compound, space group, theory, total magnetic moment per atom [Bohr magnetons per atom]
rhombohedral LaCeH₆, #166, DFT-PBE, 0.13
hexagonal K₃B₂V₃O₁₂, #189, DFT-r2SCAN, 0.00